Computed values

Ti2AlC(0001) (P63/mmc)/Ag3PSe4(010) (Pmn21) by r²SCAN+rVV10 -> shortest nearest-neighbour distance across the interface 2.41 Å, interface dipole 0.0954 eV
Fm-3m TaN(100) on P-6m2 WN(10-10) by r²SCAN+rVV10 -> work of separation 3.00 J/m^2, shortest nearest-neighbour distance across the interface 2.05 Å, work function difference (TaN minus WN) -2.24 eV
PtSSe/MoSeS heterobilayer by r²SCAN+rVV10 -> interlayer binding energy per unit area 16.1 meV/Å^2, interlayer spacing 3.42 Å, interface dipole -0.0601 eV
Ag2O3(010) (Fdd2) on a HfZrO4(001) (P-1) [baddeleyite (001)] substrate by r²SCAN+rVV10 with HSE06 band edges -> E_v(Ag2O3) - E_v(HfZrO4) 0.138 eV, E_c(Ag2O3) - E_c(HfZrO4) -3.53 eV